Calculated properties

Formula & Case & Functional & Mean density of states in a window of roughly ±0.2 eV centred on E_F [states/eV per atom] \\
\hline
lutetium tritelluride (LuTe3) & isolated sheet, at the lattice parameters of YTe3 & DFT (LDA) & 0.267 \\